Calculated properties

Ba2SrCa (space group P4mm), Cs substituting for Ba (next to 8 Ba, 4 Ca and 2 Sr), 1 in 16 by r2SCAN+SOC (remark: doubtful: it includes the strain energy of another functional's geometry) => substitution energy 0.7 eV